Calculated properties

Calculations on SnPd4Sb3 [Imm2, No. 44] with r2SCAN yield a width of hyperbolic range of 0.00 eV and a mean interband ε2 from 800 to 2500 nm of 39.